Ca2CdN2 [I4/mmm] by r²SCAN → cell volume per atom 17.2 Å³/atom
Cu2HgSiSe4 [I-42m], (001) surface by r2SCAN+rVV10 → ionisation energy 4.99 eV
Sr3Ga2As4 [C2/c], temperature: 600, carriers: holes, doping: 19 by r²SCAN → μ_h (AMSET, 600 K, second-best axis) 16 cm² V⁻¹ s⁻¹, polar optical phonon (POP) fraction of intrinsic hole scattering at 600 K 99 %, polar optical phonon scattering rate of holes in the pure crystal at 600 K 148.1 per ps, hole drift mobility μ computed using AMSET at a carrier density of 10¹⁹ cm⁻³ and 600 K 24 cm² V⁻¹ s⁻¹, hole conductivity σ_p from AMSET (10¹⁹ holes/cm³, 600 K) 39 S/cm, doping-optimised p-type AMSET power factor along the most favourable axis at 600 K 6.1 μW/(cm K²)
Cs2Mg3SnP4 [Ibam], temperature: 300 by r²SCAN → largest eigenvalue of κ_lat (r2SCAN, phonon BTE, T = 300 K) 2.68 W/(m K), average lattice thermal conductivity κ_L at 300 K without isotope scattering (Boltzmann transport equation, r2SCAN) 2.06 W/(m K), Γ_4ph/Γ_total of heat-carrying phonons at 300 K (r2SCAN, BTE) 15.1 %, phonon mean-free-path at a normalised accumulated thermal conductivity of 0.5 at 300 K (Peierls–Boltzmann equation, r²SCAN) 14.2 nm, r2SCAN phonon thermal conductivity in the a direction at 300 K from Boltzmann transport theory 2.68 W/(m K), b-axis lattice thermal conductivity at 300 K from the Boltzmann transport equation with r2SCAN 2.58 W/(m K)
defect chalcopyrite CdGa2Se4 by HSE06 → calculated band gap E_g 2.44 eV; vs measured: band gap = 2.43 eV (single crystal, photoelectric measurements)
BaHf4N6 [Cmcm], (1 3 0)-oriented surface by r2SCAN+rVV10 → ionisation energy 3.34 eV
Cs2Li2TiO4 [P-1] by r2SCAN, quasi-harmonic to first order → mean linear thermal expansion coefficient at 300 K from r2SCAN 20.8 ppm/°C, r2SCAN Grüneisen parameter γ at 300 K 1.16, r2SCAN thermal pressure coefficient at 300 K 2.24 MPa/K, linear thermal expansion coefficient along the a axis at 300 K (r2SCAN) 30.9 ppm/°C, r2SCAN b-axis CTE at 300 K 34.6 ppm/°C, coefficient of linear thermal expansion parallel to c at 300 K from DFT with the r2SCAN functional -4.9 ppm/°C
CaHo2ZrN4 [Fmm2] by r²SCAN → enthalpy of formation -1.86 eV atom⁻¹